Simulation summary

formula, symmetry, case, theory, calculated band gap [eV]
CdHgZn2Se4, P-42m, on the lattice of CdHgZn2S4, HSE06, 1.68